Relaxed structures from a DFT study of Ge on As's site at the Ga core of the perfect 60° dislocation in GaAs (F-43m)

They can include metastable forms and reference structures, such as a clean host or a free molecule. Learned potentials proposed many of the starting structures, and made any amorphous part.

The defect in the dipole's cell (As287Ga288Ge, charge -1), relaxed in r2SCAN:
576
Lattice="18.9511 -19.7375 -0.8986 22.6495 19.7375 0.508 0 0 16.0337" pbc="T T T"
As 24.836 -0.419 -0.221
As 23.022 -3.705 0.01
Ga 18.339 -2.879 -0.002
Ga 25.33 -2.859 -0.003
Ga 23.183 -6.167 0.139
As 16.102 -3.753 0.086
As 20.646 -16.859 0.211
Ga 23.026 -16.025 0.207
As 23.191 -13.558 0.236
As 25.609 -10.274 0.23
Ga 20.929 -9.451 0.223
As 20.876 -6.99 0.163
As 27.96 -6.918 0.202
Ga 16.269 -6.193 0.224
As 30.338 -3.441 0.179
Ga 16.124 -16.036 0.271
As 16.278 -13.581 0.329
Ga 25.555 -12.763 0.252
Ga 18.581 -12.74 0.267
As 18.625 -10.284 0.268
Ga 27.956 -9.432 0.269
Ga 30.304 -5.981 0.274
Ga 14.07 -9.479 0.388
As 14.013 -7.056 0.391
Ga 11.646 -3.018 0.417
As 11.139 -0.643 0.382
As 11.786 -10.287 0.514
Ga 32.862 -2.736 0.492
Ga 9.474 -6.368 0.623
As 7.162 -7.048 0.727
As 9.471 -3.986 0.746
As 40.425 -0.435 0.664
As 33.508 -0.312 0.731
Ga 35.91 0.442 0.694
As 36.465 2.868 0.84
Ga 5.169 -2.856 0.877
Ga 1.195 0.442 1.048
Ga 32.138 3.97 1.007
Ga 34.443 7.045 0.963
As 5.708 -0.439 1.074
Ga 8.134 0.332 1.067
As 8.823 2.744 1.138
As 29.903 3.109 1.143
As 32.131 6.36 1.064
As 11.317 6.003 1.25
Ga 27.563 7.075 1.24
Ga 29.814 10.282 1.166
Ga 11.36 3.452 1.265
Ga 13.654 6.924 1.327
As 13.659 9.445 1.275
As 27.522 9.496 1.26
Ga 16.003 10.273 1.349
Ga 25.331 13.589 1.341
Ga 25.45 3.746 1.406
As 18.408 6.152 1.408
As 25.312 6.192 1.357
Ga 20.715 6.98 1.403
As 20.671 9.443 1.377
Ga 22.975 10.281 1.352
As 23.027 12.739 1.381
As 16.063 12.761 1.354
Ga 18.423 13.559 1.397
As 25.502 16.042 1.421
As 14.447 -0.543 1.545
As 16.256 2.835 1.462
As 23.214 2.86 1.505
Ga 18.56 3.685 1.491
As 18.619 16.023 1.458
Ga 20.992 16.865 1.466
Ga 16.677 0.386 1.667
Ga 23.622 0.417 1.726
As 21.363 -0.439 1.752
As 28.267 -0.361 1.775
As 19.523 -3.716 2.024
Ga 21.8 -2.88 1.982
As 26.611 -3.652 2.055
Ga 14.934 -2.929 2.072
Ga 28.96 -2.759 2.115
Ga 30.262 0.895 2.059
Ga 19.538 -16.022 2.224
Ga 22.041 -12.732 2.241
As 22.095 -10.267 2.229
Ga 24.426 -9.449 2.223
As 17.422 -7.013 2.228
As 24.392 -6.974 2.159
Ga 19.7 -6.17 2.159
Ga 26.721 -6.129 2.181
As 17.203 -16.882 2.262
As 19.712 -13.563 2.264
Ga 15.181 -12.729 2.347
As 29.12 -10.317 2.293
Ga 17.484 -9.459 2.277
As 31.478 -6.89 2.307
As 15.2 -10.294 2.376
Ga 12.871 -6.264 2.413
As 12.751 -3.851 2.4
Ga 10.638 -9.521 2.541
Ga 33.853 -6.118 2.454
As 34.014 -3.633 2.501
As 10.614 -7.122 2.6
Ga 36.448 -2.861 2.569
As 36.972 -0.43 2.687
Ga 39.351 0.421 2.679
Ga 6.073 -6.207 2.756
Ga 8.46 -3.094 2.792
Ga 32.567 0.728 2.775
As 6.157 -3.775 2.856
Ga 35.461 3.788 2.862
As 35.54 6.212 2.945
As 2.269 -0.414 3.047
As 33.171 3.085 2.981
As 9.047 -0.727 3.094
Ga 4.648 0.437 3.076
As 5.206 2.864 3.107
Ga 7.654 3.621 3.137
Ga 30.994 7.115 3.091
As 30.964 9.518 3.148
Ga 28.763 3.9 3.164
As 7.762 6.113 3.162
As 28.717 6.31 3.228
Ga 10.141 6.893 3.233
As 12.67 2.706 3.308
Ga 12.49 10.321 3.259
Ga 26.394 10.306 3.28
As 26.425 12.742 3.329
Ga 13.148 0.235 3.428
As 26.598 2.91 3.419
Ga 14.992 3.636 3.423
As 14.881 6.122 3.354
As 21.884 6.159 3.413
Ga 17.209 6.966 3.398
Ga 24.163 7.008 3.363
As 17.181 9.444 3.362
As 24.112 9.458 3.35
Ga 19.51 10.264 3.381
As 19.572 12.73 3.398
Ga 21.9 13.565 3.395
Ga 24.431 16.89 3.441
As 19.768 2.858 3.522
Ga 22.045 3.701 3.492
As 22.096 16.024 3.46
As 17.898 -0.446 3.72
Ga 20.16 0.409 3.713
Ga 27.054 0.491 3.723
As 24.827 -0.431 3.778
As 23.021 -3.706 4.018
Ga 18.339 -2.88 4.006
Ga 25.33 -2.867 4.015
Ga 23.185 -6.168 4.147
As 16.102 -3.754 4.094
As 20.647 -16.859 4.22
Ga 23.027 -16.024 4.216
As 23.192 -13.557 4.245
As 25.61 -10.272 4.238
Ga 20.93 -9.45 4.231
As 20.877 -6.99 4.171
As 27.961 -6.918 4.212
Ga 16.269 -6.194 4.232
As 30.341 -3.437 4.197
Ga 16.122 -16.036 4.278
As 16.276 -13.581 4.337
Ga 25.556 -12.763 4.26
Ga 18.58 -12.74 4.275
As 18.625 -10.284 4.276
Ga 27.957 -9.435 4.278
Ga 30.305 -5.989 4.28
Ga 14.069 -9.48 4.396
As 14.012 -7.058 4.4
Ga 11.645 -3.018 4.425
As 11.138 -0.643 4.39
As 11.785 -10.289 4.522
Ga 32.875 -2.739 4.502
Ga 9.474 -6.369 4.631
As 7.161 -7.049 4.735
As 40.427 -0.435 4.674
As 33.499 -0.315 4.743
Ga 35.908 0.444 4.702
As 9.47 -3.986 4.754
As 36.46 2.868 4.848
Ga 5.168 -2.856 4.886
Ga 32.137 3.967 5.018
Ga 34.443 7.042 4.971
As 5.708 -0.439 5.082
Ga 8.134 0.332 5.076
Ga 1.197 0.443 5.058
As 8.824 2.744 5.147
As 32.13 6.358 5.071
As 29.9 3.114 5.157
Ga 29.813 10.28 5.175
Ga 11.36 3.452 5.274
As 11.317 6.003 5.258
Ga 13.655 6.923 5.335
Ga 27.563 7.072 5.251
As 13.66 9.443 5.284
As 27.522 9.494 5.268
Ga 25.453 3.737 5.421
As 18.407 6.152 5.416
As 25.314 6.185 5.362
Ga 20.714 6.981 5.413
As 20.67 9.443 5.385
Ga 16.004 10.272 5.357
Ga 22.974 10.282 5.362
As 23.027 12.739 5.39
As 16.065 12.761 5.362
Ga 18.424 13.558 5.406
Ga 25.331 13.589 5.35
As 25.502 16.042 5.429
As 16.255 2.834 5.471
As 23.214 2.858 5.513
Ga 18.559 3.685 5.501
As 18.621 16.023 5.466
Ga 20.994 16.865 5.475
As 14.445 -0.544 5.553
Ga 16.674 0.385 5.676
Ga 23.626 0.417 5.741
As 21.366 -0.44 5.758
As 28.275 -0.359 5.782
As 19.523 -3.716 6.032
Ga 21.8 -2.881 5.993
As 26.608 -3.654 6.07
Ga 14.933 -2.929 6.08
Ga 28.956 -2.769 6.13
Ga 30.266 0.905 6.074
Ga 19.537 -16.022 6.232
Ga 22.041 -12.732 6.25
As 22.095 -10.267 6.237
Ga 24.426 -9.45 6.233
As 17.422 -7.013 6.236
As 24.392 -6.974 6.169
Ga 19.701 -6.17 6.167
Ga 26.721 -6.133 6.193
As 17.201 -16.882 6.269
As 19.711 -13.563 6.272
As 29.12 -10.317 6.302
Ga 17.484 -9.459 6.285
As 31.479 -6.888 6.316
Ga 15.18 -12.73 6.356
As 15.2 -10.295 6.385
Ga 12.87 -6.265 6.421
As 12.75 -3.852 6.408
Ga 10.638 -9.522 6.549
Ga 33.855 -6.12 6.462
As 34.016 -3.635 6.514
As 10.613 -7.123 6.608
Ga 36.45 -2.862 6.578
As 36.968 -0.43 6.696
Ga 39.349 0.421 6.687
Ga 6.073 -6.207 6.764
Ga 8.46 -3.094 6.801
Ga 32.568 0.73 6.794
As 6.157 -3.775 6.864
Ga 35.46 3.788 6.873
As 33.17 3.086 6.993
As 35.539 6.211 6.954
As 9.047 -0.727 7.102
As 2.27 -0.414 7.056
Ga 4.648 0.438 7.085
As 5.206 2.865 7.116
Ga 7.655 3.621 7.146
Ga 30.995 7.113 7.1
Ga 28.761 3.9 7.186
As 7.762 6.113 7.17
As 28.717 6.31 7.239
Ga 10.142 6.892 7.242
As 30.964 9.516 7.157
As 12.67 2.705 7.317
Ga 12.491 10.32 7.267
Ga 26.394 10.305 7.289
As 26.425 12.741 7.337
Ga 13.148 0.235 7.437
As 26.598 2.909 7.434
Ga 14.992 3.635 7.432
As 14.882 6.12 7.363
As 21.885 6.158 7.421
Ga 17.21 6.965 7.407
Ga 24.165 7.004 7.372
As 17.181 9.443 7.37
As 24.113 9.455 7.357
Ga 19.511 10.264 7.39
As 19.572 12.73 7.407
Ga 21.901 13.566 7.404
Ga 24.431 16.89 7.449
As 19.769 2.857 7.529
Ga 22.047 3.699 7.504
As 22.096 16.024 7.469
As 17.898 -0.446 7.727
Ga 20.159 0.409 7.721
Ga 27.054 0.49 7.738
As 24.826 -0.432 7.788
As 23.02 -3.706 8.029
Ga 18.338 -2.88 8.014
Ga 25.329 -2.867 8.034
As 16.101 -3.754 8.102
As 20.646 -16.859 8.228
Ga 23.026 -16.024 8.224
As 25.609 -10.273 8.247
Ga 20.929 -9.451 8.239
As 20.877 -6.99 8.18
As 27.96 -6.919 8.224
Ga 16.268 -6.194 8.24
Ga 23.184 -6.169 8.158
As 30.339 -3.437 8.207
Ga 16.121 -16.036 8.287
As 16.276 -13.581 8.345
As 23.191 -13.557 8.253
Ga 25.556 -12.763 8.268
Ga 18.58 -12.74 8.283
As 18.625 -10.284 8.284
Ga 27.956 -9.436 8.287
Ga 30.304 -5.991 8.29
Ga 14.069 -9.48 8.404
As 14.012 -7.058 8.408
Ga 11.645 -3.018 8.434
As 11.138 -0.644 8.4
As 11.785 -10.289 8.53
Ga 32.876 -2.738 8.512
Ga 9.474 -6.369 8.639
As 7.161 -7.049 8.743
As 40.425 -0.435 8.682
Ga 35.907 0.443 8.712
As 9.471 -3.986 8.762
As 33.497 -0.314 8.758
Ga 5.169 -2.856 8.894
As 36.46 2.868 8.857
Ga 32.134 3.966 9.032
Ga 34.442 7.042 8.981
As 5.708 -0.439 9.091
Ga 8.134 0.331 9.084
Ga 1.196 0.443 9.065
As 32.13 6.357 9.081
As 8.824 2.744 9.155
As 29.899 3.11 9.174
Ga 29.813 10.28 9.183
Ga 11.36 3.451 9.282
As 11.317 6.002 9.267
Ga 13.655 6.922 9.343
Ga 27.563 7.072 9.263
As 13.66 9.441 9.29
As 27.522 9.494 9.277
Ga 25.457 3.735 9.444
As 18.408 6.151 9.425
As 25.315 6.183 9.371
Ga 20.715 6.98 9.421
As 20.671 9.443 9.394
Ga 16.004 10.272 9.366
Ga 22.975 10.281 9.369
As 23.028 12.738 9.398
As 16.065 12.76 9.371
Ga 18.424 13.558 9.414
Ga 25.331 13.589 9.358
As 25.502 16.041 9.438
As 16.256 2.834 9.479
As 23.216 2.857 9.522
Ga 18.56 3.684 9.509
As 18.621 16.023 9.476
Ga 20.994 16.865 9.484
As 14.447 -0.543 9.562
Ga 16.678 0.385 9.685
As 21.361 -0.44 9.763
As 28.26 -0.358 9.786
Ga 23.621 0.414 9.755
As 19.521 -3.716 10.04
Ga 21.798 -2.88 10.004
As 26.608 -3.653 10.084
Ga 14.934 -2.929 10.089
Ga 28.957 -2.763 10.143
Ga 30.255 0.893 10.085
Ga 19.536 -16.022 10.24
As 22.095 -10.267 10.246
Ga 24.425 -9.45 10.242
As 17.422 -7.013 10.244
As 24.391 -6.975 10.179
Ga 19.7 -6.17 10.176
Ga 26.72 -6.131 10.205
As 17.201 -16.883 10.277
As 19.711 -13.564 10.28
Ga 22.041 -12.732 10.258
As 29.12 -10.319 10.31
Ga 17.484 -9.459 10.293
As 31.479 -6.896 10.322
Ga 15.181 -12.729 10.364
As 15.2 -10.294 10.393
Ga 12.871 -6.264 10.43
As 12.751 -3.851 10.416
Ga 33.853 -6.12 10.47
As 34.013 -3.635 10.524
Ga 10.639 -9.52 10.558
As 10.614 -7.121 10.616
Ga 36.446 -2.861 10.586
As 36.966 -0.429 10.706
Ga 39.347 0.421 10.695
Ga 6.074 -6.207 10.772
Ga 8.46 -3.094 10.809
Ga 32.558 0.73 10.81
As 6.158 -3.775 10.873
Ga 35.46 3.787 10.882
As 33.17 3.087 11.005
As 35.541 6.212 10.963
As 9.048 -0.727 11.111
As 2.269 -0.414 11.063
Ga 4.648 0.437 11.093
As 5.205 2.864 11.124
Ga 30.993 7.115 11.109
Ga 7.654 3.621 11.154
Ga 28.762 3.893 11.21
As 7.761 6.112 11.178
As 28.718 6.306 11.248
Ga 10.141 6.892 11.25
As 30.964 9.518 11.164
As 12.67 2.706 11.325
Ga 12.491 10.317 11.272
Ga 26.395 10.305 11.297
As 26.425 12.742 11.346
Ga 13.149 0.235 11.445
As 26.602 2.889 11.44
Ga 14.992 3.636 11.44
As 14.881 6.122 11.372
As 21.886 6.157 11.43
Ga 17.21 6.966 11.415
Ga 24.165 7.005 11.379
As 17.181 9.443 11.379
As 24.113 9.456 11.365
Ga 19.51 10.264 11.398
As 19.572 12.73 11.416
Ga 21.9 13.565 11.412
As 19.77 2.857 11.538
Ga 22.048 3.698 11.512
As 22.096 16.024 11.478
Ga 24.431 16.89 11.457
As 17.902 -0.444 11.737
Ga 20.165 0.409 11.731
As 24.831 -0.424 11.783
Ga 27.083 0.467 11.806
As 23.019 -3.707 12.036
Ga 18.34 -2.879 12.023
Ga 25.326 -2.861 12.049
As 16.103 -3.752 12.111
As 20.645 -16.86 12.236
Ga 23.025 -16.025 12.232
Ga 20.928 -9.452 12.248
As 20.874 -6.992 12.188
As 27.959 -6.921 12.233
Ga 16.27 -6.191 12.249
Ga 23.181 -6.169 12.167
As 30.335 -3.457 12.221
Ga 16.12 -16.037 12.295
As 23.19 -13.558 12.262
Ga 25.555 -12.764 12.276
Ga 18.579 -12.741 12.292
As 18.624 -10.285 12.292
As 25.608 -10.275 12.256
Ga 27.955 -9.435 12.295
Ga 30.305 -5.991 12.292
As 16.277 -13.581 12.353
Ga 14.072 -9.475 12.413
As 14.014 -7.054 12.416
Ga 11.646 -3.018 12.442
As 11.139 -0.643 12.408
As 11.789 -10.281 12.538
Ga 32.858 -2.738 12.518
Ga 9.474 -6.369 12.648
As 40.425 -0.435 12.689
Ga 35.895 0.441 12.72
As 7.162 -7.049 12.752
As 9.471 -3.986 12.771
As 33.489 -0.314 12.773
Ga 5.169 -2.856 12.902
As 36.461 2.867 12.866
Ga 32.145 3.986 13.043
Ga 34.45 7.051 12.989
As 5.708 -0.439 13.099
Ga 8.134 0.332 13.093
Ga 1.195 0.442 13.073
As 32.139 6.373 13.089
As 8.823 2.744 13.164
As 29.926 3.114 13.182
Ga 29.814 10.281 13.191
Ga 11.36 3.452 13.291
As 11.317 6.003 13.275
Ga 27.564 7.073 13.269
As 13.659 9.444 13.301
As 27.523 9.495 13.285
Ga 25.46 3.737 13.435
As 18.408 6.151 13.433
As 25.315 6.186 13.377
Ga 13.654 6.924 13.352
Ga 20.716 6.98 13.429
As 20.671 9.443 13.402
Ga 16.003 10.273 13.374
Ga 22.975 10.281 13.377
As 23.027 12.739 13.406
As 16.063 12.761 13.38
Ga 18.423 13.558 13.422
Ga 25.331 13.589 13.367
As 25.502 16.042 13.446
As 16.256 2.835 13.488
As 23.219 2.856 13.528
Ga 18.56 3.685 13.517
As 18.619 16.023 13.484
Ga 20.993 16.865 13.492
As 14.447 -0.543 13.571
Ga 16.678 0.386 13.693
As 21.371 -0.438 13.775
Ge 28.299 -0.369 13.784
Ga 23.638 0.411 13.755
As 19.523 -3.714 14.049
Ga 21.8 -2.879 14.01
As 26.614 -3.668 14.083
Ga 14.934 -2.928 14.097
Ga 28.948 -2.703 14.136
Ga 30.265 0.879 14.084
Ga 19.535 -16.024 14.249
Ga 24.42 -9.456 14.249
As 24.384 -6.986 14.186
Ga 19.702 -6.168 14.184
Ga 26.706 -6.133 14.209
As 17.2 -16.883 14.286
As 19.709 -13.566 14.289
Ga 22.038 -12.736 14.267
As 22.091 -10.272 14.254
As 29.12 -10.316 14.318
Ga 17.487 -9.456 14.302
As 17.424 -7.01 14.253
As 31.476 -6.888 14.333
Ga 15.187 -12.722 14.373
As 15.204 -10.289 14.402
Ga 12.871 -6.263 14.439
As 12.751 -3.851 14.425
Ga 33.851 -6.118 14.479
As 34.01 -3.634 14.529
Ga 10.639 -9.52 14.566
As 10.614 -7.121 14.625
Ga 36.444 -2.861 14.594
As 36.967 -0.43 14.71
Ga 39.347 0.42 14.702
Ga 6.074 -6.207 14.781
Ga 8.46 -3.094 14.817
Ga 32.548 0.761 14.823
As 6.158 -3.775 14.881
Ga 35.473 3.802 14.891
As 33.191 3.104 15.01
As 35.548 6.223 14.971
As 9.048 -0.727 15.119
As 2.269 -0.414 15.072
Ga 4.647 0.437 15.102
As 5.205 2.864 15.133
Ga 30.993 7.116 15.117
Ga 7.654 3.622 15.163
Ga 28.755 3.895 15.187
As 7.761 6.113 15.187
As 30.965 9.519 15.174
As 12.67 2.706 15.334
As 28.717 6.307 15.255
Ga 10.141 6.894 15.259
Ga 12.49 10.323 15.284
Ga 26.394 10.306 15.305
Ga 14.992 3.636 15.448
As 14.881 6.122 15.38
As 21.886 6.158 15.437
Ga 17.21 6.966 15.423
Ga 24.165 7.005 15.385
As 17.181 9.444 15.387
As 24.113 9.456 15.373
Ga 19.51 10.264 15.406
As 19.571 12.73 15.424
As 26.425 12.742 15.354
Ga 21.9 13.565 15.42
Ga 13.149 0.236 15.453
As 19.771 2.858 15.546
As 26.59 2.91 15.451
Ga 22.048 3.699 15.515
As 22.095 16.024 15.486
Ga 24.43 16.89 15.466
As 17.902 -0.445 15.745
Ga 20.164 0.409 15.736
Ga 27.08 0.479 15.689
